{"formula": "SnPO3", "sg": "P21/c, no. 14", "case": "window: 120 400", "xc": "r2SCAN meta-GGA", "differential Raman cross-section per unit volume of the most intense peak between 120 and 400 cm⁻¹ [10⁻⁹ per cm and steradian]": 25.3, "combined scattering efficiency of all Raman peaks from 120 to 400 cm⁻¹ (longitudinal optical phonons omitted) [10⁻⁹ per cm and steradian]": 83.0, "area of the most intense Raman band in the 120–400 cm⁻¹ range as a percentage of the full-spectrum area [%]": 9, "highest zone-centre vibrational wavenumber excluding the longitudinal-optical (LO) shift [1/cm]": 1115}